Computed values

Compound, Case, Functional, Mean Bader charge of Hf [e], Mean Bader charge of Zr [e], Mean Bader charge of O [e], Mean Bader charge of S [e]
non-polar orthorhombic (Pbcn) Hf0.5Zr0.5O2 with S on 1.56% of the anion sites, "stress-free, Hf16Zr16O63S SQS supercell, one configuration", r2SCAN+rVV10, 2.73, 2.69, -1.36, -1.18